Simulation summary

Task: estimate the r2SCAN meta-GGA result for Ti$_2$VNi (P4/mmm).
Answer: maximum local spin magnetic moment μ$_{spin}$ within a sphere 1.54 Bohr magnetons

Task: estimate the r2SCAN meta-GGA result for Ti$_6$VSb$_2$ (P$\bar{6}$2m).
Answer: maximum local spin magnetic moment μ$_{spin}$ within a sphere 0.51 Bohr magnetons